| Crystal | Case | Functional | Remark | Mean initial-state O 1s binding-energy shift (relative to the same atoms without the defect) [eV] |
|---|---|---|---|---|
| amorphous gallium zinc oxide with an atomic Ga:Zn ratio of 1:5 | 13 non-hydroxyl O atoms (those within 4 Å of the defect) at interstitial H (charge +1; as a hydroxyl; nearest metals Zn at 2.4 Å, Zn at 2.6 Å, Zn at 3.1 Å, Ga at 3.1 Å and Zn at 3.1 Å) | r2SCAN | not checked against measurements; a learned potential made the glass; without the cell's charged background, about 0.2 eV higher per unit of positive charge | 0.08 |
| amorphous gallium zinc oxide with an atomic Ga:Zn ratio of 1:2 | 10 O atoms (those within 4 Å of the defect) at interstitial H (charge -1; as H on metal; nearest metals Ga at 1.5 Å, Ga at 2.6 Å, Zn at 2.9 Å, Zn at 3.0 Å and Ga at 3.1 Å) | r2SCAN | not checked against measurements; a learned potential made the glass; usually not the lowest form at this charge; includes a lasting rearrangement of the glass; without the cell's charged background, about 0.2 eV higher per unit of positive charge | -0.29 |
| amorphous In-Ga-Zn oxide (In:Ga:Zn = 2:3:1) | 12 O atoms (those within 4 Å of the defect) at interstitial H (charge -1; as H on metal; nearest metals In at 1.8 Å, Zn at 1.9 Å, Ga at 2.3 Å, In at 2.6 Å and In at 3.5 Å) | r2SCAN | not checked against measurements; a learned potential made the glass; usually not the lowest form at this charge; includes a lasting rearrangement of the glass; without the cell's charged background, about 0.2 eV higher per unit of positive charge | -0.03 |
| amorphous In-Ga oxide (In:Ga = 1:2) | 13 O atoms (those within 4 Å of the defect) at an O vacancy (charge 0; the missing O was bonded to 2 Ga; nearest metals Ga at 1.6 Å, Ga at 1.7 Å, Ga at 2.6 Å, In at 3.3 Å and In at 3.5 Å) | r2SCAN | not checked against measurements; a learned potential made the glass | -0.02 |
| amorphous indium gallium oxide with an atomic In:Ga ratio of 2:1 | 13 O atoms (those within 4 Å of the defect) at an O vacancy (charge +2; the missing O was bonded to 4 In; nearest metals In at 2.2 Å, In at 2.4 Å, In at 2.6 Å, In at 2.7 Å and In at 3.5 Å) | r2SCAN | not checked against measurements; a learned potential made the glass; without the cell's charged background, about 0.2 eV higher per unit of positive charge | 0.25 |
| amorphous indium zinc oxide with an atomic In:Zn ratio of 1:5 | 9 non-hydroxyl O atoms (those within 4 Å of the defect) at interstitial H (charge -1; as a hydroxyl; nearest metals Zn at 2.2 Å, Zn at 2.3 Å, Zn at 2.4 Å, Zn at 2.4 Å and Zn at 2.5 Å) | r2SCAN | not checked against measurements; a learned potential made the glass; metals trap two of the electrons, and in HSE06 such forms are almost never as stable as charge +1; includes a lasting rearrangement of the glass; without the cell's charged background, about 0.2 eV higher per unit of positive charge | -0.25 |
| amorphous indium zinc oxide with an atomic In:Zn ratio of 5:1 | 17 O atoms (those within 4 Å of the defect) at an O vacancy holding two H (charge 0; as two H on metals; the missing O was bonded to 2 In and 1 Zn; nearest metals Zn at 2.0 Å, In at 2.2 Å, In at 2.5 Å, Zn at 2.7 Å and In at 3.5 Å) | r2SCAN | not checked against measurements; a learned potential made the glass; includes a lasting rearrangement of the glass | -0.01 |
| amorphous gallium zinc oxide with an atomic Ga:Zn ratio of 1:1 | 11 non-hydroxyl O atoms (those within 4 Å of the defect) at interstitial H (charge -1; as a hydroxyl; nearest metals Ga at 2.5 Å, Ga at 2.6 Å, Zn at 2.6 Å, Zn at 2.9 Å and Zn at 3.4 Å) | r2SCAN | not checked against measurements; a learned potential made the glass; metals trap two of the electrons; includes a lasting rearrangement of the glass; without the cell's charged background, about 0.2 eV higher per unit of positive charge | 0.02 |
| a-In–Ga–Zn–O with cation ratio In:Ga:Zn = 3:1:2 | 11 O atoms (those within 4 Å of the defect) at an O vacancy (charge 0; the missing O was bonded to 2 In, 1 Ga and 1 Zn; nearest metals In at 1.7 Å, Ga at 1.8 Å, In at 2.7 Å, Zn at 2.7 Å and Ga at 3.6 Å) | r2SCAN | not checked against measurements; a learned potential made the glass | -0.09 |